Simulation summary

one Pb atom on free-standing monolayer 1T-HfSe2 with two Se vacancies, one in each face and as close as they can be, where it lands | r²SCAN+rVV10 (remark: this method missed its lab check) | distance from the sheet's mid-plane 2.32 Å
As dangling bond (backed by two Ga and one Al) with added OH near the interface of Al2O3 on As-terminated GaAs(001), 1.0 Å from interface 2 on the GaAs side, bottom As-terminated GaAs(001) surface in contact with Al2O3 | HSE06 (remark: one site in one model; shallow levels aren't counted; a lower structure may be missing; the passivant also bonds to other atoms) | stable charge across the gap of GaAs 0.00 e
Co (cobalt metal) [P6_3/mmc, hexagonal], B atoms dispersed at random in the lattice interstices, defect-to-lattice-site ratio 6.2:100, initial spin moments aligned parallel, no thermal displacements, directional average | LDA + Kubo-Greenwood on PBEsol geometries (remark: not checked against measurements; functionals differ widely on it; many defects may have changed form on relaxing; not fully relaxed) | residual resistivity of one spin channel alone (spin parallel to the starting moments) 31 μΩ cm | residual resistivity of one spin channel alone (spin antiparallel to the starting moments) 98 μΩ cm
clean GaP(110), etch step (*Cl)(*PCl)GaCl2 → the surface without it + GaCl3(g) (GaCl3 leaving; once the site has reacted with 3 Cl2), 1.25 nm² slab cell | rev-vdW-DF2//r²SCAN+rVV10 (remark: not checked against measurements) | reaction energy (to the separated products) 1.03 eV